{"compound": "amorphous InGaZnO_x (In/Ga/Zn molar ratio 3/1/2)", "system": "O atom (bonded to 2 In and 2 Zn at 2.00 to 2.21 Å), melt-quench model no. 5, without defects", "method": "HSE06 on r2SCAN geometries", "remark": "such values missed their lab check; a learned potential made the glass", "¹⁷O quadrupolar coupling constant C_Q [MHz]": 2.58}
{"compound": "one Ta atom on free-standing monolayer 1H-WSe2 with O in place of one Se of the upper face", "method": "r2SCAN+rVV10", "remark": "this method missed its lab check; a lower state that displaces an atom of the sheet isn't counted", "E_sheet + E_free atom − E_sheet+atom at the most stable site [eV]": 3.87, "energy at the most stable site relative to bulk Ta [eV]": 4.44, "ΔE_min (ref. adatom on pristine sheet) [eV]": -1.88}
{"compound": "free-standing (-111) slab of monoclinic (P21/c) ZrO2 with 4 cation layers", "system": "zero adsorbate coverage", "method": "r2SCAN+rVV10", "remark": "not checked against measurements", "surface stress along the 6.76 Å cell edge (tensile positive) [N/m]": 3.64, "surface stress τ transverse to the 6.76 Å unit-cell edge (τ > 0 tensile) [N/m]": 2.19, "surface shear stress magnitude along the 6.76 Å cell vector [N/m]": 0.16}
{"compound": "low-cristobalite SiO2(101) carrying 4.9 single silanol (≡Si–OH) sites per nm²", "system": "etch step (*O)3SiH + H2O(g) → (*O)3Si(OH) + H2(g) (H2O replacing H), periodic slab with a lateral area of 1.63 nm²", "method": "rev-vdW-DF2//r2SCAN+rVV10", "remark": "not checked against measurements", "reactant adsorption energy (negative if bound) [eV]": -0.67, "E(separated products) − E(separated reactants) [eV]": -1.08, "E(adsorbed products) − E(separated reactants) [eV]": -1.15, "desorption energy of the gas-phase product [eV]": 0.07}
{"compound": "bare Ru(0001) slab", "system": "(diisopropylamino)silane adsorbed on a full inhibitor layer of aniline (bound by aniline → C6H6N* + ½ H2; 1.9 per nm²), less one molecule per cell,, cell footprint 1.57 nm², gas pressure set to 10 Pa", "method": "transition-state theory on rev-vdW-DF2//r2SCAN+rVV10", "remark": "not checked against measurements; with estimated vibrations", "log10(θ) at adsorption-desorption equilibrium for the intact molecule, 250 °C, reactions ignored": 0.0}
{"compound": "amorphous RuO2 film on Ru(0001) bearing 3.8 OH/nm² (model of the native oxide on Ru)", "system": "reaction Ru(tmm)(CO)3 → Ru(tmm)(CO)2* + CO (Ru(tmm)(CO)3 = tricarbonyl(trimethylenemethane)ruthenium) at a full inhibitor layer of aniline (bound by aniline + OH* → C6H6N* + H2O; 3.8 per nm²), less one molecule per cell,, lateral cell area: 1.57 nm²", "method": "optB88-vdW//r2SCAN+rVV10", "remark": "not checked against measurements; from a constrained structure, not a true saddle; its electronic state is in doubt; one patch of a glass that a learned potential made; the true top may be higher", "transition-state level, with the zero of energy at the separated reactants [eV]": 0.53, "energy barrier with respect to the adsorbed state [eV]": 1.66, "ΔETS = ETS(with inhibitor) − ETS(without inhibitor), best site on each surface [eV]": 0.24}
{"compound": "step in which adsorbed CH3N(CH)CH2 and adsorbed O react to give adsorbed CH3N(CH)CH and adsorbed OH on Mo(110)", "method": "optB88-vdW//rev-vdW-DF2", "remark": "the same calculation in rev-vdW-DF2 missed its lab check", "E_act vs. separately adsorbed reactants [eV]": 1.50}
{"compound": "amorphous InGaZnO_x (In/Ga/Zn molar ratio 1/3/2)", "system": "nearest metal to an H on metal at an O vacancy holding two H (charge 0)", "method": "HSE06 ΔSCF on r2SCAN geometries", "remark": "not checked against measurements; a learned potential made the glass; some sites aren't minima in HSE06; some sites include a lasting rearrangement of the glass", "Ga 2p ⟨ΔEb⟩ over 8 Ga sites (zero at the mean Ga binding energy of the film without defects) [eV]": 0.06, "minimum Ga 2p core-level binding-energy shift over 8 Ga sites (relative to the Ga mean in the defect-free film) [eV]": -0.42, "XPS binding-energy shift of Ga 2p from the gallium average in the defect-free film (highest value among 8 sites where the probed atom is Ga) [eV]": 0.55, "Ga 2p ΔBE spread (1σ over the 8 selected sites that are Ga) [eV]": 0.35}
{"compound": "β-Si3N4", "system": "carbon interstitial defect (C_{i}), charge 0, spin 1, about Cs symmetry, nucleus: N with 1 C at 1.40 Å, part of the defect and with the most spin", "method": "r2SCAN on HSE06 geometries", "remark": "in a test radical the isotropic part was over 25% off the all-electron value", "¹⁴N isotropic hyperfine coupling constant [MHz]": 39.2, "b(¹⁴N) in A∥ = a + 2b [MHz]": -20.4}
{"compound": "PO(OMe)3 adsorbed on bare Cu(111)", "system": "associative (non-dissociative) adsorption at 1.14 nm⁻²", "method": "r2SCAN+rVV10", "net Bader charge of the adsorbate [e]": -0.03, "Δφ upon adsorption [eV]": -1.45}
{"compound": "BPSG with an atomic ratio B:P:Si = 3:2:14 (modeled as Si28B6P4O75)", "system": "reaction B-O + HCl → B-Cl + H-O of one molecule with one B-O bond, one site chosen for a low-lying TS, bond length 1.37 Å, attacked B neighbors: 3 O, leaving O neighbors: 1 B + 1 Si, B–O–Si angle: 127°", "method": "PBE0-D3(BJ) on r2SCAN+rVV10 geometries", "remark": "not checked against measurements; the glass is a bond-switching model", "E(pre-reaction complex) − E(empty glass) − E(free molecule) [eV]": -0.20}
{"compound": "gas-phase dissociative ionization e⁻ + AsCl2(SMe) → AsCl(SMe) + Cl⁺ + 2 e⁻", "method": "B2GP-PLYP-D3(BJ)//ωB97X-D3(BJ)", "remark": "not checked against measurements", "thermodynamic threshold (T = 0 K) [eV]": 16.04}
{"compound": "nickel rhodium phosphide NiRhP", "space_group": "#189", "system": "crystal structure from r2SCAN", "method": "HSE06 + Boltzmann transport with a constant mean free path", "remark": "not checked against measurements", "three-axis-averaged transverse orbital Δρ/ρ(0) at Bℓ = 100 T nm (ℓ the mean free path) [%]": 0.99, "three-axis-averaged transverse orbital Δρ/ρ(0) at Bℓ = 1000 T nm (ℓ the mean free path) [%]": 43, "longitudinal orbital MR (three-axis average, field × mean free path = 100 T nm) [%]": 0.23, "longitudinal orbital MR (three-axis average, field × mean free path = 1000 T nm) [%]": 6.6}
{"compound": "gas-phase dissociative electron attachment e⁻ + RhMeF2 → RhF2 + CH3⁻", "method": "PBE0-D3(BJ)//ωB97X-D3(BJ)", "remark": "not checked against measurements", "thermodynamic threshold (T = 0 K) [eV]": 1.90}
{"compound": "4H-SiC", "system": "gold replacing silicon (Au_{Si}), Si_h site, net magnetic moment 1 μB when the charge is -2 and 0 μB when it is -3", "method": "r²SCAN", "remark": "such values missed their lab check", "lattice relaxation energy in charge state -2, starting from the relaxed structure of charge state -3 [eV]": 0.23, "Huang-Rhys parameter for charge state -2, from the relaxed geometry of charge state -3": 3.4, "effective phonon energy ħΩ in charge state -2, along the -2/-3 configuration coordinate [meV]": 54, "lattice relaxation energy in charge state -3, starting from the relaxed structure of charge state -2 [eV]": 0.24, "Huang-Rhys parameter for charge state -3, from the relaxed geometry of charge state -2": 3.4, "effective phonon energy ħΩ in charge state -3, along the -2/-3 configuration coordinate [meV]": 56}
{"compound": "zinc-blende BP", "space_group": "F-43m", "system": "interstitial Fe, in the growth that favours it most, with chemical potentials relative to the elements of -0.23 eV for Fe", "method": "r2SCAN with HSE06 band edges", "remark": "a lower state may be missing; not checked against measurements", "charge-state +2 formation energy (EF at the VB maximum) [eV]": 3.40, "charge-state +1 formation energy (EF at the VB maximum) [eV]": 3.09, "charge-state 0 formation energy (EF at the VB maximum) [eV]": 3.56, "charge-state -1 formation energy (EF at the VB maximum) [eV]": 5.65, "charge-state -2 formation energy (EF at the VB maximum) [eV]": 8.29, "formation energy ΔEf with the Fermi level at the center of the bandgap [eV]": 3.56}
{"compound": "surface reaction CH3N(CH3)CHCHN(CH3)CH3* → CH3N(CH2)CHCHN(CH3)CH3* + H* on the Ni-terminated δ-Ni2Si(100) surface (axes b < a < c)", "method": "RPBE//rev-vdW-DF2", "remark": "not checked against measurements", "reaction energy at infinite separation of the adsorbed species [eV]": 0.15}
{"compound": "cleavage of hydrogen from surface-bound CH2C(CH)CH2, with CH2C(C)CH2 and H both staying adsorbed, on RuAl(100) terminated by aluminum", "method": "r2SCAN+rVV10//rev-vdW-DF2", "remark": "not checked against measurements", "reaction energy at infinite separation of the adsorbed species [eV]": 0.59}
{"compound": "dissociative electron attachment to gas-phase SeO2(OH)2 yielding O⁻ and SeO(OH)2", "method": "B2GP-PLYP-D3(BJ)//ωB97X-D3(BJ)", "remark": "not checked against measurements", "thermodynamic threshold (T = 0 K) [eV]": 1.03}
{"compound": "wurtzite GaN", "space_group": "#186", "system": "oxygen interstitial defect (O_{i}), total magnetization (μB): 1 for q = +1, 0 for q = 0", "method": "r²SCAN", "remark": "the same atoms are lower as another defect", "ΔQ (+1/0) [amu^½ Å]": 3.59, "largest shift in atomic position between the relaxed +1 and 0 charge states [angstrom]": 0.43}
{"compound": "In2O3 with an amorphous structure", "system": "O atom (bonded to 4 In at 2.03 to 2.21 Å), melt-quench model no. 1, without defects", "method": "r²SCAN", "remark": "such values missed their lab check; a learned potential made the glass", "¹⁷O quadrupolar coupling constant C_Q [MHz]": -2.52, "asymmetry ηQ of the quadrupole coupling tensor": 0.65}
{"compound": "amorphous In-Zn oxide (In:Zn = 5:1)", "system": "In atom (neighbours O at 2.14, 2.16, 2.17, 2.25, 2.25 and 2.29 Å; nearest metal In at 3.08 Å; 2.72 Å from the defect) at interstitial H (charge +1; as a hydroxyl; nearest metals In at 2.6 Å, In at 2.7 Å, In at 2.7 Å, In at 2.8 Å and In at 3.0 Å)", "method": "HSE06 ΔSCF on r2SCAN geometries", "remark": "not checked against measurements; a learned potential made the glass; without the cell's charged background, about 0.2 eV higher per unit of positive charge", "In 3d core-level binding energy shift relative to the In average in the defect-free film [eV]": 0.37}
{"compound": "gas-phase abstraction pathway from SnCl2 + SiH3 to SnCl + SiH3Cl", "method": "CCSD(T)//ωB97X-D3(BJ)", "remark": "the same calculation in ωB97M-V missed its lab check on activation energies; its basis overbinds saddles with such heavy atoms, so the barrier is probably too low", "activation enthalpy ΔH‡ at 298 K for the doublet pathway from isolated reactants [kJ/mol]": -29.7}
{"compound": "Al-doped HfO2/SiO2 on Si(001)", "system": "O atom (bonded to 2 Si at 1.66 to 1.68 Å and 1 Hf at 2.74 Å; 0.8 Å into the amorphous SiO2 from the SiO2/HfO2 interface nearest the channel's lower face) in a stack", "method": "PBEsol ΔSCF on HSE06 geometries", "remark": "atoms' shifts narrowly missed their lab check; one small model of the interface", "O 1s BE shift (vs. mean line inside the a-SiO2 on top of the channel) [eV]": 0.75, "initial-state component of the O 1s binding-energy shift, referenced to the average peak position inside the a-SiO2 on the channel's top surface [eV]": 1.03, "final-state shift ΔE_final(O 1s) from the mean line inside the a-SiO2 on the upper channel surface [eV]": -0.28}
{"compound": "gas-phase dissociative electron attachment e⁻ + Ni(allyl)2 → Ni(allyl)⁻ + allyl", "method": "B2GP-PLYP-D3(BJ)//ωB97X-D3(BJ)", "remark": "not checked against measurements", "thermodynamic threshold (T = 0 K) [eV]": 3.23}
{"compound": "indium gallium zinc oxide InGaZnO4", "space_group": "#10", "system": "vacancy-tin pair (Vac_{Zn}–Sn_{In}), Ga and Zn ordered in rows, charge 0, spin 1/2, on the In site with 6 O at a mean 2.19 Å, about C1 symmetry, nucleus: Ga with 4 O at 1.82 to 1.89 Å, 2.41 Å from the atom with the most spin", "method": "r2SCAN on HSE06 geometries", "remark": "this charge is never the stable one; the isotropic part lacks core polarization; in a test radical the isotropic part was over 25% off the all-electron value", "⁶⁹Ga isotropic hyperfine coupling [MHz]": -54.3, "⁶⁹Ga anisotropic hyperfine parameter b (A∥ = a + 2b) [MHz]": 0.96}
{"compound": "H/Si(100)-(2×1) at 1 ML coverage (one H on each dimerized Si)", "system": "band of the rock of CH3 bonded to N (the highest in wavenumber of 3 such; 2 modes per cell) at the reacting site after the step Si-H* + HfCp(NMe2)3 → Si-Hf(C5H5)(NMe2)2* + HNMe2, lateral cell size 1.2 nm²", "method": "rev-vdW-DF2", "remark": "the product may have lower forms", "intensity-weighted ⟨ν̃_harm⟩ [cm⁻¹]": 1239}
{"compound": "amorphous InGaZnO_x (In/Ga/Zn molar ratio 10/1/1)", "system": "O atom (bonded to 4 In at 2.09 to 2.28 Å), melt-quench model no. 1, without defects", "method": "HSE06 on r2SCAN geometries", "remark": "such values missed their lab check; a learned potential made the glass", "¹⁷O quadrupolar coupling constant C_Q [MHz]": -2.90}
{"compound": "isolated neutral Si–Cd atom pair", "system": "ΔE = E_pair − ΣE_atom, lowest electronic state identified", "method": "scalar-relativistic CCSD(T)", "remark": "not checked against measurements", "two-body interaction energy at 0.5 Å separation [eV]": 1253.7, "two-body interaction energy at 0.6 Å separation [eV]": 723.4, "two-body interaction energy at 0.7 Å separation [eV]": 446.6, "two-body interaction energy at 0.8 Å separation [eV]": 282.0, "two-body interaction energy at 0.9 Å separation [eV]": 173.1, "two-body interaction energy at 1 Å separation [eV]": 107.5}
{"compound": "single water molecule incorporated molecularly or as two hydroxyl groups in amorphous indium gallium zinc oxide (In:Ga:Zn = 5:1:6)", "system": "at a site beside a void where it rests at charge 0 as a whole molecule, with O bonded to Zn at 2.05 Å, Zn at 2.29 Å, Fermi level at the conduction band minimum, against water vapour", "method": "DD-PBE0", "remark": "a learned potential made the glass; not checked against measurements, and a related check on crystals missed; without dispersion; one site in one model", "formation energy of the defect in the 0 charge state [eV]": -1.08}
{"compound": "a 4-atom Cu cluster on bare hexagonal La2O3(0001)", "system": "lowest flat-lying form", "method": "r2SCAN+rVV10", "minimum intra-cluster Cu-Cu bond length [angstrom]": 2.27, "nearest-neighbour distance to surface O [angstrom]": 1.93, "qB(cluster) [e]": -0.02, "total Hirshfeld spin moment of the cluster [μ_B]": 0.0, "cluster–substrate binding energy excluding the relaxation of the detached cluster (positive = bound) [eV]": 3.67}
{"compound": "otherwise clean Si(001)-(2×1) with one subsurface Ga atom directly below the reaction site", "system": "reaction H* + H* → H2(g) (recombinative desorption) at neighbouring atoms of two dimers in one row (Si-H and Si-H), 2.36 nm² slab cell", "method": "HSE06-D3(BJ)//r2SCAN+rVV10", "remark": "not checked against measurements; a bare dimer is flat rather than buckled in some state; includes a rearrangement after desorption; other bonds change too", "product desorption energy [eV]": -0.18}